[PBEsol + Landauer transport] Σ75 (7-51)[11-2] symmetric tilt grain boundary in fluorite NiSi2 (remark: the same calculation in r2SCAN missed its lab check on pure metals' clean boundaries; a lower structure may exist; may depend on the cell's size): specific resistance (resistance × area) = 2.80 fΩ m², average electron reflection coefficient = 61.9 %, area-normalized Landauer conductance = 0.2210 ×10¹⁵ S/m²
[r2SCAN + Landauer transport] Σ19 (116)[1-10] symmetric tilt grain boundary in bcc Ta (remark: this method missed its lab check): specific resistance (resistance × area) = 0.669 fΩ m², average electron reflection coefficient = 54.1 %, area-normalized Landauer conductance = 0.8091 ×10¹⁵ S/m²
[r2SCAN + Landauer transport] (11-26) twin boundary of MoP with the WC structure (remark: this method missed its lab check on pure metals' clean boundaries): specific resistance (resistance × area) = 1.69 fΩ m², average electron reflection coefficient = 55.2 %, area-normalized Landauer conductance = 0.3266 ×10¹⁵ S/m²
[r2SCAN + Landauer transport] Σ3 asymmetric tilt grain boundary with (11-1) and (-1-15) boundary planes about the [1-10] axis in CsCl-type RhAl (remark: this method missed its lab check on pure metals' clean boundaries; may not be converged): specific resistance (resistance × area) = 3.97 fΩ m², mean electron reflectivity seen from the (11-1) grain = 61.9 %, mean electron reflectivity seen from the (-1-15) grain = 65.0 %, area-normalized Landauer conductance = 0.1598 ×10¹⁵ S/m²
[PBEsol + Landauer transport] (-9 16 -7)/(-1 1 0) asymmetric tilt boundary of fcc iridium with a 25.9° rotation around the common [111] axis (remark: the same calculation in r2SCAN missed its lab check): specific resistance (resistance × area) = 0.622 fΩ m², mean electron reflectivity seen from the (-9 16 -7) grain = 55.1 %, mean electron reflectivity seen from the (-1 1 0) grain = 56.1 %, area-normalized Landauer conductance = 0.8946 ×10¹⁵ S/m²
[PBEsol + Landauer transport] CoSi/F/CoSi stack ((001)-oriented B20 leads, 7.8 F atoms/nm²), sequence from the lowest layer up, close-packed atomic rows parallel to each other (remark: the same calculation in r2SCAN missed its lab check on sharp joins of pure metals; an idealized interface; sensitive to the cell, as the crystal has few channels; its magnetic state is unsure): specific resistance (resistance × area) = 51.7 fΩ m², average electron reflection coefficient = 79.5 %, area-normalized Landauer conductance = 0.01536 ×10¹⁵ S/m²
[LAK + Landauer transport] fcc-Ir(111)/bcc-Ta(110)/fcc-Ir(111) double interface enclosing 7 atomic planes of Ta, stacking sequence from the bottom, 6:5:6 surface-cell match, coherency strain at most 0.9%, relative azimuthal rotation of close-packed rows between neighbours 19° then 19°, twin relationship between the leads (remark: the same calculation in r2SCAN missed its lab check on sharp joins of pure metals; an idealized interface): specific resistance (resistance × area) = 1.57 fΩ m², average electron reflection coefficient = 74.4 %, area-normalized Landauer conductance = 0.4755 ×10¹⁵ S/m²
[LAK + Landauer transport] θ-CuAl2 grain boundary (asymmetric, 69°, planes (-7 -1 -4)/(-1 -2 3)) (remark: the same calculation in r2SCAN missed its lab check on pure metals' clean boundaries; a lower structure may exist): specific resistance (resistance × area) = 0.879 fΩ m², mean electron reflectivity seen from the (-7 -1 -4) grain = 44.2 %, mean electron reflectivity seen from the (-1 -2 3) grain = 46.8 %, area-normalized Landauer conductance = 0.5178 ×10¹⁵ S/m²
[r2SCAN + Landauer transport] (310) twin boundary of NiSi with the MnP structure (remark: this method missed its lab check on pure metals' clean boundaries): specific resistance (resistance × area) = 1.04 fΩ m², average electron reflection coefficient = 39.4 %, area-normalized Landauer conductance = 0.3772 ×10¹⁵ S/m²
[r2SCAN + Landauer transport] bcc-Mo(110)/N/bcc-Mo(110) with an interfacial N areal density of 7.1 nm⁻², sequence from the lowest layer up, close-packed atomic rows parallel to each other (remark: this method missed its lab check on sharp joins of pure metals; an idealized interface): specific resistance (resistance × area) = 0.879 fΩ m², average electron reflection coefficient = 50.4 %, area-normalized Landauer conductance = 0.5737 ×10¹⁵ S/m²
[LAK + Landauer transport] interface between two Si-terminated fluorite CoSi2(111) slabs with 11.4 interfacial Cl atoms per nm², order bottom → top, close-packed rows parallel, leads in twin relation (remark: the same calculation in r2SCAN missed its lab check on sharp joins of pure metals; an idealized interface; tunneling, so only an order of magnitude): specific resistance (resistance × area) = 258 fΩ m², average electron reflection coefficient = 99.5 %, area-normalized Landauer conductance = 0.003851 ×10¹⁵ S/m²
[r2SCAN + Landauer transport] the Σ29 (423)[11-2] symmetric tilt grain boundary in fcc Au (remark: this method missed its lab check): specific resistance (resistance × area) = 0.309 fΩ m², average electron reflection coefficient = 21.1 %, area-normalized Landauer conductance = 0.6828 ×10¹⁵ S/m²
[PBEsol + Landauer transport] the Σ43 (335)[1-10] symmetric tilt grain boundary in bcc W (remark: the same calculation in r2SCAN missed its lab check): specific resistance (resistance × area) = 1.01 fΩ m², average electron reflection coefficient = 48.2 %, area-normalized Landauer conductance = 0.4762 ×10¹⁵ S/m²
[PBEsol + Landauer transport] the (10-11)[1-210] symmetric tilt grain boundary in hcp Os (remark: the same calculation in r2SCAN missed its lab check): specific resistance (resistance × area) = 0.350 fΩ m², average electron reflection coefficient = 32.0 %, area-normalized Landauer conductance = 0.9133 ×10¹⁵ S/m²
[PBEsol + Landauer transport] asymmetric 43.2° grain boundary (5 -8 4)/(-10 -2 1) (Σ35) in fcc Al (remark: the same calculation in r2SCAN missed its lab check; a lower structure may exist): specific resistance (resistance × area) = 0.324 fΩ m², mean electron reflectivity seen from the (5 -8 4) grain = 32.1 %, mean electron reflectivity seen from the (-10 -2 1) grain = 33.7 %, area-normalized Landauer conductance = 1.014 ×10¹⁵ S/m²
[PBEsol + Landauer transport] the Σ33 (441)[1-10] symmetric tilt grain boundary in CsCl-type IrAl (remark: the same calculation in r2SCAN missed its lab check on pure metals' clean boundaries; may not be converged): specific resistance (resistance × area) = 7.44 fΩ m², average electron reflection coefficient = 70.7 %, area-normalized Landauer conductance = 0.09509 ×10¹⁵ S/m²
[PBEsol + Landauer transport] asymmetric 46.4° grain boundary (12 -11 5)/(16 -3 -5) (Σ29) in fcc Cu (remark: the same calculation in r2SCAN missed its lab check): specific resistance (resistance × area) = 0.180 fΩ m², mean electron reflectivity seen from the (12 -11 5) grain = 17.3 %, mean electron reflectivity seen from the (16 -3 -5) grain = 16.8 %, area-normalized Landauer conductance = 0.9474 ×10¹⁵ S/m²
[PBEsol+SOC + Landauer transport] Σ17 (223)[1-10] symmetric tilt grain boundary in rock-salt HfN (remark: the same calculation in r2SCAN missed its lab check on pure metals' clean boundaries; a lower structure may exist): specific resistance (resistance × area) = 2.93 fΩ m², average electron reflection coefficient = 77.2 %, area-normalized Landauer conductance = 0.2639 ×10¹⁵ S/m²
[r2SCAN + Landauer transport] TaSi2/O/TaSi2 stack ((0001)-oriented C40 leads, 3.4 O atoms/nm²), sequence from the lowest layer up, close-packed atomic rows parallel to each other (remark: this method missed its lab check on sharp joins of pure metals; an idealized interface): specific resistance (resistance × area) = 2.31 fΩ m², average electron reflection coefficient = 44.0 %, area-normalized Landauer conductance = 0.1905 ×10¹⁵ S/m²
[LAK + Landauer transport] asymmetric 14.6° tilt grain boundary about [0001], (5 -9 4 0)/(1 -3 2 0) in hcp Ru (remark: the same calculation in r2SCAN missed its lab check): specific resistance (resistance × area) = 0.452 fΩ m², mean electron reflectivity seen from the (5 -9 4 0) grain = 39.4 %, mean electron reflectivity seen from the (1 -3 2 0) grain = 40.5 %, area-normalized Landauer conductance = 0.8843 ×10¹⁵ S/m²
[LAK + Landauer transport] the asymmetric 48.2° grain boundary (5 -7 1)/(-1 -1 1) (Σ15) in CsCl-type RuAl (remark: the same calculation in r2SCAN missed its lab check on pure metals' clean boundaries; a form of nearly equal energy has another resistance): specific resistance (resistance × area) = 1.58 fΩ m², mean electron reflectivity seen from the (5 -7 1) grain = 68.0 %, mean electron reflectivity seen from the (-1 -1 1) grain = 68.8 %, area-normalized Landauer conductance = 0.4317 ×10¹⁵ S/m²
[PBEsol + Landauer transport] asymmetric 83° grain boundary (0 1 -3)/(-5 6 7) in D022 Al3Ti (remark: the same calculation in r2SCAN missed its lab check on pure metals' clean boundaries; a form of nearly equal energy has another resistance): specific resistance (resistance × area) = 2.45 fΩ m², mean electron reflectivity seen from the (0 1 -3) grain = 56.3 %, mean electron reflectivity seen from the (-5 6 7) grain = 55.2 %, area-normalized Landauer conductance = 0.2277 ×10¹⁵ S/m²
[PBEsol+SOC + Landauer transport] the bcc Mo(110) / D022 Al3Hf(112) junction, listed from the bottom up, matched at 12:3 surface cells, strained by up to 0.8%, close-packed rows parallel (remark: the same calculation in r2SCAN missed its lab check on sharp joins of pure metals; an idealized interface): specific resistance (resistance × area) = 1.81 fΩ m², average reflection probability R for electrons incident from the lower Mo side = 73.8 %, mean reflection probability, electrons incident from upper Al3Hf = 36.5 %, area-normalized Landauer conductance = 0.3043 ×10¹⁵ S/m²
[r2SCAN + Landauer transport] the (10-13) twin boundary in WC-type TaN (remark: this method missed its lab check on pure metals' clean boundaries; sensitive to the cell, as the crystal has few channels): specific resistance (resistance × area) = 90.7 fΩ m², average electron reflection coefficient = 69.4 %, area-normalized Landauer conductance = 0.007655 ×10¹⁵ S/m²
[r2SCAN + Landauer transport] (-6 6 5)/(1 -1 -3) asymmetric [110] tilt boundary with a misorientation of 34.3° in CsCl-structured NiAl (remark: this method missed its lab check on pure metals' clean boundaries; a lower structure may exist): specific resistance (resistance × area) = 0.876 fΩ m², mean electron reflectivity seen from the (-6 6 5) grain = 49.1 %, mean electron reflectivity seen from the (1 -1 -3) grain = 46.5 %, area-normalized Landauer conductance = 0.5456 ×10¹⁵ S/m²
[LAK + Landauer transport] (331) twin boundary in the C54 phase of TiSi2, a < b < c setting (remark: the same calculation in r2SCAN missed its lab check on pure metals' clean boundaries): specific resistance (resistance × area) = 1.86 fΩ m², average electron reflection coefficient = 55.0 %, area-normalized Landauer conductance = 0.2952 ×10¹⁵ S/m²
[LAK + Landauer transport] fcc Cu(111) / bcc Mo(001) junction, lower crystal first, 9:5 ratio of surface cells, max. strain 1.1%, 16° between close-packed directions of adjacent crystals (remark: the same calculation in r2SCAN missed its lab check; an idealized interface): specific resistance (resistance × area) = 0.829 fΩ m², average reflection probability R for electrons incident from the lower Cu side = 47.1 %, average probability that an electron coming from the upper Mo is reflected = 50.6 %, area-normalized Landauer conductance = 0.5890 ×10¹⁵ S/m²
[PBEsol+SOC + Landauer transport] Σ7 (21-30) twin boundary in WC-type WC (remark: the same calculation in r2SCAN missed its lab check on pure metals' clean boundaries): specific resistance (resistance × area) = 13.7 fΩ m², average electron reflection coefficient = 78.9 %, area-normalized Landauer conductance = 0.05769 ×10¹⁵ S/m²
[r2SCAN + Landauer transport] the C11b MoSi2(110) / 2.8 O atoms per nm² / C11b MoSi2(110) junction, listed from the bottom up, close-packed rows parallel (remark: this method missed its lab check on sharp joins of pure metals; an idealized interface; sensitive to the cell, as the crystal has few channels): specific resistance (resistance × area) = 2.56 fΩ m², average electron reflection coefficient = 22.4 %, area-normalized Landauer conductance = 0.08716 ×10¹⁵ S/m²
[LAK + Landauer transport] Rh/Rh via interface, fcc (001) on both sides, with 15.6 O atoms/nm² at the interface, sequence from the lowest layer up, close-packed atomic rows parallel to each other (remark: the same calculation in r2SCAN missed its lab check on sharp joins of pure metals; an idealized interface): specific resistance (resistance × area) = 0.744 fΩ m², average electron reflection coefficient = 64.2 %, area-normalized Landauer conductance = 0.8625 ×10¹⁵ S/m²
[r2SCAN + Landauer transport] (30-32)[1-210] symmetric tilt GB in hcp Re (remark: this method missed its lab check; may not be converged): specific resistance (resistance × area) = 1.12 fΩ m², average electron reflection coefficient = 56.6 %, area-normalized Landauer conductance = 0.5065 ×10¹⁵ S/m²
[PBEsol + Landauer transport] Al-terminated θ-CuAl2(110) / about 10 Å of melt-quenched TiN / Al-terminated θ-CuAl2(110) junction, lowest total energy among 3 small samples, stack order bottom → top, close-packed rows aligned parallel (remark: the same calculation in r2SCAN missed its lab check on sharp joins of pure metals; a learned potential made the glass; may not be converged): specific resistance (resistance × area) = 4.69 fΩ m², average electron reflection coefficient = 81.0 %, area-normalized Landauer conductance = 0.1730 ×10¹⁵ S/m²